According to SevenNet-0 (machine-learned potential), AgCuTl2Cl6 (space group I4/mmm) (remark: without LO-TO splitting) has a top optical phonon of 287 cm-1.

At the hybrid DFT (HSE06) level, Cs4ZnCd3As4 (space group I-42m) shows an energy of formation of -0.48 eV/atom.

According to SOGGA, a neutral phosphorus-on-gallium antisite defect (site 1 of 2) in InGa6P7 (space group R3) (28-atom cell, from the pure elements) (remark: doubtful: it includes the strain energy of another functional's geometry) has a defect formation energy of 2.65 eV.

According to PBEsol+U+SOC, the (100) surface plane of PuOCl (space group P4/nmm) (9.8 Å film) (remark: doubtful: differences from other cells or methods may come from unequal k-meshes, smearings or other settings) has a largest spin moment on one atom of 4.737 μB and a largest orbital moment on one atom, in size of 3.933 μB.

According to DFT (r2SCAN), a neutral phosphorus-site vacancy in CsCaP (space group P4/nmm) (48-atom cell) (remark: doubtful: the moment doesn't fit the electron count, so bands are partly filled on this k-mesh) has a net spin moment of the cell of 0.750 μB and a largest spin moment on one atom of 0.046 μB.

At the TASK level, a neutral aluminum-site vacancy (site 2 of 4) in Ga2Al4N3P3 (space group Cm) (48-atom cell) shows a calculated widest gap near the Fermi level of 0.921 eV and a calculated gap between filled and empty levels of 0.000 eV.

According to DFT (PBEsol), substitutional tin on the aluminum site in Cs2LiAlCl6 (space group P-3m1) (25% Sn) has a net spin moment of the cell of 1 μB and a largest spin moment on one atom of 0.281 μB.

At the hybrid DFT (HSE06) level, the (100) surface of YB2C (space group Pbam) (13.4 Å film) (remark: doubtful: it includes the strain energy of another functional's geometry) shows a surface energy of 2.55 J/m2.

According to SevenNet-l3i5+D3(BJ) (machine-learned potential), beta-PbO has an energy of formation of -1.15 eV/atom. In the lab, PbO (Pbcm) shows a formation enthalpy of -51.72 kcal/mol (yellow, 298 K).

At the DFT (LDA) level, CoSe (space group P-3m1) shows a density of states within about 0.4 eV of the Fermi level of 0.956 states/eV per atom.

At the HSEsol level, a substitutional manganese atom in hcp Ag (1 in 36) (remark: doubtful) shows a net spin moment of the cell of 4.83 μB.

At the r2SCAN+rVV10 level, a neutral In vacancy in InGa3NAs3 (space group Pm) (32-atom cell) shows a density of states within about 0.4 eV of the Fermi level of 0.230 states/eV per atom.

At the rMS-RPBEl level, Ti6Si2CF6 (space group P-31m) (remark: doubtful: it includes the strain energy of another functional's geometry) shows an energy of mixing from Ti2CF2 and Ti2SiF2 in the P-3m1 structure of 110.4 meV/atom.

According to PET-OMAD-S (machine-learned potential), Y3CBi (space group P4/mbm) (remark: doubtful) has a bulk modulus of 77 GPa.

At the hybrid DFT (HSE06) level, the (311) surface of L12 MnPt3 (space group Pm-3m) (3.5 Å film) (remark: doubtful: it includes the strain energy of another functional's geometry) shows a surface energy of 1.99 J/m2.

At the hybrid DFT (HSE06) level, the (100) surface plane of BaAg2In2 (space group P4/nmm) (7.2 Å film) (remark: doubtful: the cells may differ in a second way, such as a distortion that only some of them made, so their differences needn't come from the stated change) shows a work function of 3.17 eV.

At the DFT (r2SCAN) level, a (10-10) slab of MgScCu2 (about 11 Å thick (on the ordered crystal's own axes), with Au for the outermost Cu) shows a work function of 3.98 eV.

At the DFT (PBEsol) level, AuAl (space group P4/nmm) shows a density of states within about 0.4 eV of the Fermi level of 0.266 states/eV per atom.

At the MS1 level, antiperovskite Mn4N (space group Pm-3m) shows a net moment of 2.78 μB/atom. Experiment gives it a saturation moment per atom of 0.2 μB.

According to rev-vdW-DF2, In4Al4Se7S (space group Pm) has a calculated band gap of 0.94 eV.

At the DFT (r2SCAN) level, the (110) surface plane of ZrWO4 (space group I4_1/amd) (5.2 Å film) shows a mean distance to the nearest neighbour of 1.991 Å, a distance between the film's outermost nuclei of 3.396 Å and a shortest distance between two atoms of 1.971 Å.

At the r2SCAN+rVV10 level, substitutional iron on the zinc site in ZnTe (space group P6_422) (1 in 12) shows a net spin moment of the cell of 4 μB and a largest spin moment on one atom of 3.439 μB.

According to DFT (LDA), a 2D form of FeCuO (space group P4/nmm) (1 layer) (remark: not the ground state; doubtful) has a cleavage energy of 0.83 J/m2.

At the hybrid DFT (HSE06) level, a neutral native oxygen interstitial in Lu2ScAlO6 (space group R3) (40-atom cell, from the pure elements) (remark: doubtful: it includes the strain energy of another functional's geometry) shows a defect formation energy of 0.78 eV.